AlBAs2 (R3m) was studied in DFT (PBEsol), where its polycrystalline transverse sound velocity equals 3.724 km/s and its Debye temperature (elastic) equals 467.1 K.
Within PET-OMAD-S (machine-learned potential), Y2SeS (P4/mmm) is found to have a polycrystalline transverse sound velocity of 2.467 km/s and a Debye temperature (elastic) of 295.9 K.
Within DFT (PBEsol), ZnBeSe2 (R3m) ((0001) in-plane biaxial strain of +0.5%) is found to have a polycrystalline transverse sound velocity of 2.752 km/s and a Debye temperature (elastic) of 337.5 K.
Within DFT (PBEsol), SnSi3 (P-4m2) ((001) in-plane biaxial strain of +1.5%) is found to have a polycrystalline transverse sound velocity of 3.590 km/s and a Debye temperature (elastic) of 412.8 K.
PbSnTe2 (P4/mmm) was studied in PET-OMAD-S (machine-learned potential), where its polycrystalline transverse sound velocity equals 1.679 km/s and its Debye temperature (elastic) equals 175.1 K. Experimentally, Pb0.50Sn0.50Te (alloy, NaCl type, Fm-3m) has a Debye temperature of 181.7 K (6.8e+19 carriers per cm³, from elastic constants).
β-cristobalite SiO2 (I-42d) (+2.25% biaxial strain in the (001) plane) was studied in DFT (PBEsol), where its polycrystalline transverse sound velocity equals 3.651 km/s and its Debye temperature (elastic) equals 472.1 K. In the lab, unstrained SiO2 (alpha-quartz, P3121) shows a Debye temperature of 572 K (single crystal, 298 K, from elastic constants). In the lab, unstrained SiO2 (amorphous, vitreous silica) shows a transverse speed of sound of 3750 m/s (ultrasonics).
Within PET-OMAD-S (machine-learned potential), CrMo (Pm-3m) is found to have a polycrystalline transverse sound velocity of 3.129 km/s and a Debye temperature (elastic) of 441.7 K.
Within PET-OMAD-S (machine-learned potential), Hf2VB6 (R-3m) is found to have a polycrystalline transverse sound velocity of 4.702 km/s and a Debye temperature (elastic) of 736.7 K.
Within PET-OMAD-S (machine-learned potential), La4AsP3 (Pm-3m) is found to have a polycrystalline transverse sound velocity of 1.802 km/s and a Debye temperature (elastic) of 200.3 K.
magnesium germanium nitride (R3m) ((0001) in-plane biaxial strain of -0.75%) was studied in DFT (PBEsol), where its polycrystalline transverse sound velocity equals 4.011 km/s and its Debye temperature (elastic) equals 584.8 K.
Within SevenNet-0 (machine-learned potential), BiLaSr (Imm2) is found to have a polycrystalline transverse sound velocity of 1.326 km/s and a Debye temperature (elastic) of 133.1 K.
Rb4I3Br (Pm-3m) was studied in PET-OMAD-S (machine-learned potential), where its polycrystalline transverse sound velocity equals 1.210 km/s and its Debye temperature (elastic) equals 111.6 K.
Within DFT (PBEsol), Ta2AsP (Pc) is found to have a polycrystalline transverse sound velocity of 3.127 km/s and a Debye temperature (elastic) of 408.5 K.
Within DFT (PBEsol), LiRb3I4 (Pm-3m) is found to have a polycrystalline transverse sound velocity of 1.272 km/s and a Debye temperature (elastic) of 119.2 K.
Within DFT (PBEsol), AlIn2PAs2 (I-4m2) is found to have a polycrystalline transverse sound velocity of 2.609 km/s and a Debye temperature (elastic) of 294.6 K.
Sn4Ni4Zr3Hf (P-43m) was studied in PET-OMAD-S (machine-learned potential), where its polycrystalline transverse sound velocity equals 2.845 km/s and its Debye temperature (elastic) equals 355.9 K.